MnFePd3Ni3 in Pmmm, +2.4% uniaxial deformation along [010]
functional: r2SCAN+rVV10
DOS within ~0.2 eV of E_F: 0.485 states/eV per atom
electron spin polarization in an energy window around E_F: -43.49 %
maximum spin magnetic moment on a single atom: 4.005 μ_B

RhCo2 in C2/m
functional: DFT (LDA)
magnetic moment: 1.2 μB/atom

W3MoO12 in I4mm
functional: HSE06@PBE
calculated direct gap E_g,dir: 2.024 eV

CdZnSeTe in R3m
functional: PET-OMAD-S (machine-learned potential)
cell volume per atom: 22 Å3/atom